DFT results

* MgCaO2 (R-3m), -2.4% biaxial strain in the (0001) plane, other dimensions held: DFT (r2SCAN) energy relative to the unstrained structure 14.43 meV per atom, average in-plane normal stress (+ tensile, − compressive) -8.822 GPa